First-principles data

Sr2H2BrCl (No. 99) by DFT-r2SCAN (remark: doubtful: it includes the strain energy of another functional's geometry) => energy of mixing from SrHBr and SrHCl in the P4/nmm structure 6.404 meV/atom